Relaxed structures from a DFT study of interstitial Mo in SiC (P63mc); 4H polytype

They can include metastable forms, forms that only their symmetry keeps from distorting, and reference structures, such as a clean host or a free molecule. Many lattices were held, and may come from another functional. Learned potentials proposed many of the starting structures, and made any amorphous part.

A supercell with the defect (80 C, 1 Mo and 80 Si atoms, charge +1, net moment 1 μB), relaxed in HSE06:
161
Lattice="-6.1558 10.6622 0 7.6948 -2.6655 -10.0772 -12.3116 -5.3311 0" pbc="T T T"
Si 1.54 -2.653 -10.076
Si -1.537 -2.629 -10.062
Si -4.582 2.648 -10.059
Si -1.528 2.661 -10.076
Si -3.066 5.326 -10.075
Si 1.501 7.973 -10.067
Si -3.134 -5.299 -10.037
Si 0.06 -5.297 -10.032
Si -7.693 2.599 -10.036
C -6.157 -5.334 -8.19
C -3.078 -5.328 -8.174
C -7.694 -2.665 -8.188
C -4.615 -2.663 -8.19
C -1.538 -2.655 -8.181
C 1.538 -2.663 -8.188
C 4.612 -2.668 -8.188
C -9.235 0.001 -8.19
C -6.153 0.001 -8.19
C -3.079 0.003 -8.189
C -0.001 0.003 -8.186
C 3.077 0.002 -8.187
C -10.787 2.657 -8.187
C -7.69 2.664 -8.173
C -4.604 2.661 -8.176
C -1.536 2.664 -8.186
C 1.541 2.666 -8.186
C -6.148 5.335 -8.168
C -3.076 5.329 -8.186
C -0.003 5.328 -8.188
Si -4.62 -6.229 -7.567
Si -6.155 -3.553 -7.566
Si -3.079 -3.545 -7.554
Si -0.001 -3.543 -7.551
Si -7.693 -0.888 -7.565
Si -4.617 -0.888 -7.559
Si -1.546 -0.885 -7.562
Si 1.538 -0.888 -7.562
Si 4.613 -0.892 -7.563
Si -9.241 1.779 -7.567
Si -6.145 1.773 -7.552
Si -3.071 1.774 -7.55
Si 0.001 1.78 -7.561
Si 3.078 1.778 -7.56
Si -7.691 4.445 -7.558
Si -1.539 4.439 -7.555
Si 1.535 4.442 -7.563
Si -3.081 7.107 -7.557
Si -0.01 7.102 -7.555
Si -4.607 4.437 -7.549
C -7.694 -6.222 -5.665
C -9.235 -3.554 -5.659
C -6.155 -3.556 -5.668
C -3.082 -3.556 -5.663
C -10.774 -0.885 -5.665
C -7.696 -0.885 -5.667
C -4.624 -0.891 -5.664
C -1.56 -0.897 -5.676
C 1.533 -0.89 -5.664
C -12.314 1.775 -5.661
C -9.232 1.794 -5.682
C -6.154 1.778 -5.66
C -3.079 1.774 -5.657
C -0.004 1.775 -5.663
C -10.759 4.435 -5.682
C -7.689 4.447 -5.667
C -4.614 4.442 -5.658
C -1.54 4.441 -5.66
C -6.158 7.111 -5.659
C -3.08 7.107 -5.661
Si -6.133 -5.344 -5.09
Si -7.695 -2.664 -5.052
Si -9.233 0.028 -5.09
Si -0.027 -0.014 -5.087
Si 3.077 0 -5.051
Si 1.538 2.667 -5.051
Si -4.615 -2.665 -5.042
Si -1.545 -2.67 -5.043
Si -6.156 0.004 -5.041
Si -3.089 -0.002 -5.042
Si -10.772 2.666 -5.05
Si -7.689 2.674 -5.047
Si -4.615 2.667 -5.036
Si -1.544 2.666 -5.038
Si -9.226 5.33 -5.048
Si -6.15 5.333 -5.04
Si -3.076 5.331 -5.037
Si -0.004 5.332 -5.039
Si -4.618 7.994 -5.039
Si -1.54 7.993 -5.04
C -9.236 -5.367 -3.151
C -4.611 -2.669 -3.15
C -10.805 -2.649 -3.151
C -7.664 -2.648 -3.152
C -0.114 -0.067 -3.201
C -3.104 -0.007 -3.152
C -9.229 0.123 -3.205
C -10.764 2.669 -3.159
C -7.683 2.687 -3.156
C -12.203 5.273 -3.205
C -9.213 5.324 -3.157
C -6.147 5.333 -3.151
C -7.708 7.977 -3.154
C -12.314 0.005 -3.149
C -6.158 0.007 -3.15
C -13.846 2.66 -3.149
C -4.618 2.668 -3.147
C -1.55 2.663 -3.147
C -3.076 5.331 -3.148
C -4.621 7.989 -3.148
Si -10.972 -4.56 -2.617
Si -7.493 -4.554 -2.605
Si -9.23 -1.549 -2.608
Si -12.333 -1.767 -2.512
Si -6.135 -1.764 -2.512
Si -3.078 -1.781 -2.518
Si -13.852 0.886 -2.519
Si -10.792 0.92 -2.519
Si -7.668 0.933 -2.519
Si -4.625 0.895 -2.518
Si -1.593 0.889 -2.518
Si -15.389 3.53 -2.513
Si -12.292 3.521 -2.52
Si -9.225 3.556 -2.52
Si -6.148 3.565 -2.519
Si -3.084 3.557 -2.518
Si -10.721 6.221 -2.519
Si -7.685 6.208 -2.52
Si -4.613 6.214 -2.519
Si -6.179 8.838 -2.519
Mo -9.237 -3.556 -1.732
C -10.842 -4.485 -0.565
C -12.33 -1.767 -0.624
C -6.133 -1.764 -0.623
C -9.226 -1.698 -0.568
C -13.85 0.888 -0.623
C -10.773 0.899 -0.627
C -7.691 0.904 -0.625
C -4.619 0.894 -0.623
C -1.556 0.883 -0.627
C -15.388 3.532 -0.624
C -12.302 3.549 -0.627
C -9.229 3.555 -0.624
C -6.152 3.559 -0.623
C -3.081 3.556 -0.623
C -13.776 6.184 -0.567
C -10.755 6.215 -0.625
C -7.689 6.214 -0.624
C -4.615 6.216 -0.623
C -9.231 8.883 -0.623
C -6.166 8.872 -0.627
Si -12.313 0.009 -0.001
Si -3.09 -0.005 0
Si -13.842 2.659 -0.001
Si -10.768 2.669 0
Si -7.69 2.675 0.001
Si -4.619 2.668 -0.001
Si -1.553 2.661 -0.002
Si -6.152 5.33 0
Si -3.078 5.33 -0.001
Si -7.701 7.986 0
Si -4.625 7.986 -0.001
